Computed values

amorphous HfO2 with 6.7 OH/nm², reaction O-H* + Si3H8 → O-SiH2(SiH3)* + SiH4, 1.19 nm² periodic slab model
functional: HSE06-D3(BJ)//r²SCAN+rVV10
remark: not checked against measurements; one patch of a glass that a learned potential made
reaction energy to the adsorbed products, relative to the separated reactants: -1.72 eV
net reaction energy with reactants and products at infinite separation: -1.14 eV
gaseous product desorption energy: 0.59 eV

clean TiN(100), reaction TiBr4 → TiBr3* + Br*, 1.16 nm² periodic slab model
functional: optB88-vdW//r²SCAN+rVV10
remark: not checked against measurements
reaction energy to the adsorbed products, relative to the separated reactants: -3.08 eV